DFT results

At the DFT (LDA) level, Pd5AgTe (space group P4/mmm) shows a volume of 16.3 Å³ per atom.

At the DFT (r2SCAN) level, CuPt-ordered Ga0.5Al0.5As (-0.75% equibiaxial strain in (0001)) shows a volume of 22.6 Å³ per atom.

According to hybrid DFT (HSE06), As2 Be1 Mg1 P2 Sn2 (space group P1, No. 1) has a volume of 23.4 Å³ per atom.

At the DFT (LDA) level, Ba1 Cu1 Sr1 Zn1 (space group R3m, No. 160) shows a volume of 31.2 Å³ per atom.